Simulation summary

When Ce$_{2}$Ta$_{2}$C$_{3}$ (C2/m, monoclinic) is calculated with DFT-PBEsol, the magnetic moment is 0.00 μB per atom.

When ZrZnAl6 (P4/mmm) is calculated with DFT (r2SCAN), the magnetic moment is 0.00 μB per atom.

When ordered Ga$_{0.5}$Al$_{15.5}$Sb$_{19}$ (R3, rhombohedral) is calculated with r2SCAN+rVV10, the magnetic moment is 0.00 μB per atom.

When CsSc$_{4}$FeOsTe$_{2}$ (Cmmm, orthorhombic) is calculated with DFT (r2SCAN) (remark: the magnetic order is undecided), the magnetic moment is 0.00 μB per atom.

We ran DFT (r2SCAN) on VPtAl (F$\bar{4}$3m, cubic) and found that its magnetic moment is 0.00 μB per atom.

When Cd$_{3}$BeTe$_{4}$ (I$\bar{4}$2m, tetragonal) is calculated with r2SCAN+rVV10, the magnetic moment is 0.00 μB per atom.

We ran DFT-PBEsol on Hf$_{4}$Ti$_{2}$Ta$_{6}$Re$_{3}$Au$_{4}$ (Cmmm, orthorhombic) and found that its magnetic moment is 0.00 μB per atom.

When CaAs$_{2}$O$_{6}$ (P6$_{3}$/mcm, hexagonal) is calculated with DFT (r2SCAN), the magnetic moment is 0.00 μB per atom.

We ran DFT (r2SCAN) on MgTiCu (P4/nmm, tetragonal) and found that its magnetic moment is 0.00 μB per atom.

We ran DFT (r2SCAN) on Sc$_{3}$CO$_{2}$ (Cmcm, orthorhombic) and found that its magnetic moment is 0.00 μB per atom.

We ran hybrid DFT (HSE06) on Sb2O5 (P21) and found that its magnetic moment is 0.00 μB per atom.

When α-SrAl$_{2}$O$_{4}$ is calculated with r2SCAN+rVV10, the magnetic moment is 0.00 μB per atom.